First-principles data

[DFT-LDA] rhombohedral GeS₈Sc₄Sn (space group R3m), lattice fixed to that of SnGeSc₄Se₈ (remark: doubtful): me* = 1.14 m_0
[PET-OMat-S (machine-learned potential)] rhombohedral CGeSn₈ (space group R3m), at a pressure of 1 GPa: mean atomic volume = 31 A^3/atom